Computed values

compound & symmetry & system & theory & remark & result \\
\hline
NbSnS2Se2 & Cm & sheet, 1 layer & PW91 & doubtful & work function 5.39 eV \\
LaOBiSeS & - & sheet & DFT (r2SCAN) & - & ionization energy 5.38 eV \\